Simulation summary

tungsten (Im-3m, no. 229), [111] compression with full transverse and shear relaxation by DFT-PBEsol (remark: past the first instability in r2SCAN) => compressive true stress σ_true at 30% compressive strain 556.8 GPa
WSi2 (I4/mmm), C11b structure, in compression along [001], other stresses relaxed by DFT-PBEsol (remark: past the first instability in r2SCAN) => compressive true stress σ_true at 18% compressive strain 165.3 GPa, compressive true stress σ_true at 20% compressive strain 197.1 GPa, compressive true stress σ_true at 22% compressive strain 238.1 GPa, compressive true stress σ_true at 24% compressive strain 285.2 GPa, compressive true stress σ_true at 26% compressive strain 339.6 GPa, compressive true stress σ_true at 28% compressive strain 399.1 GPa
rhodium (Fm-3m, no. 225), [111] compression with full transverse and shear relaxation by DFT-r2SCAN (remark: run without spin, though a magnetic state lies lower at the highest stress; past the first instability in r2SCAN) => compressive true stress σ_true at 12% compressive strain 68.6 GPa, compressive true stress σ_true at 14% compressive strain 75.7 GPa, compressive true stress σ_true at 15% compressive strain 76.1 GPa, compressive true stress σ_true at 15.5% compressive strain 75.9 GPa, compressive true stress σ_true at 16% compressive strain 75.1 GPa, compressive true stress σ_true at 16.5% compressive strain 73.4 GPa
molybdenum disilicide (I4/mmm, no. 139), C11b, compression ∥ [001], all other σij = 0 by RPBE => compressive true stress σ_true at 12% compressive strain 83.5 GPa, compressive true stress σ_true at 14% compressive strain 100.7 GPa, compressive true stress σ_true at 16% compressive strain 118.0 GPa